| Compound | Space group | System | Theory | Result |
|---|---|---|---|---|
| Pt5Ni3 | Cmmm | - | r2SCAN | electronic density of states near the Fermi level (within about 0.2 eV) 1.203 states/eV per atom; spin polarization near the Fermi level -51.57 %; maximum atom-resolved spin moment 1.011 Bohr magnetons |
| Sn4GeSiC2 | Pm | at 4 GPa | vdW-DF2 | electronic density of states near the Fermi level (within about 0.2 eV) 0.191 states/eV per atom |